Calculated properties

formula, case, theory, remark, ¹¹⁵In quadrupolar coupling constant C_Q [MHz], η_Q
InGaZnO4 (amorphous), "In atom (bonded to 6 O; 3.62 Å from the defect) at interstitial H (charge -1; as a hydroxyl; nearest metals Ga at 2.3 Å, Ga at 2.4 Å, Ga at 2.7 Å, Zn at 2.7 Å and Zn at 2.7 Å)", r²SCAN, "such values missed their lab check, which had only other elements; a learned potential made the glass; the structure isn't a minimum in HSE06; it may ionize in a larger cell; metals trap two of the electrons, and in HSE06 such forms are almost never as stable as charge +1; includes a lasting rearrangement of the glass", -184, 0.86